crystal & symmetry & theory & shear modulus of elasticity [GPa] & Young modulus [GPa] & experiment \\
\hline
Bi12In3TiO28 & P1 & r2SCAN meta-GGA & 48 & 126 & - \\
monoclinic BaPt$_5$Si$_{12}$ & No. 12 & r2SCAN meta-GGA & 71 & 183 & - \\
trigonal NaCrTe$_2$ & No. 164 & r2SCAN meta-GGA & 25 & 61 & - \\
tetragonal CuHg$_2$BSe$_4$ & No. 82 & r2SCAN meta-GGA & 25 & 66 & - \\
Sm3Ga5O12 & Ia-3d & r2SCAN meta-GGA & 87 & 223 & shear modulus 85.06 GPa (garnet, cubic, 293 K, Hill average of single-crystal constants, ultrasonic pulse) \\
cubic Ta$_3$Au$_2$N & No. 213 & r2SCAN meta-GGA & 104 & 274 & - \\
monoclinic Pd$_5$B & No. 12 & r2SCAN meta-GGA & 42 & 116 & - \\
orthorhombic ZrP$_2$S$_7$ & No. 70 & r²SCAN+rVV10 & 14 & 35 & - \\